Task: estimate the HSE06 on r2SCAN geometries result for an O atom (neighbours Ga at 1.84 Å (which has 4 O), In at 2.04 Å (6 O), In at 2.13 Å (6 O); 2.95 Å from the defect) at an O vacancy holding one H (charge +1; as H on metal; the missing O was bonded to 1 In and 2 Ga; nearest metals Ga at 1.8 Å, In at 2.2 Å, Ga at 2.9 Å, Ga at 3.4 Å and Ga at 3.6 Å) in non-crystalline In–Ga–Zn oxide with [In]:[Ga]:[Zn] = 2:3:1 (remark: such values missed their lab check; a learned potential made the glass; includes a lasting rearrangement of the glass).
Answer: ¹⁷O quadrupolar coupling constant C_Q 5.70 MHz and asymmetry ηQ of the quadrupole coupling tensor 0.19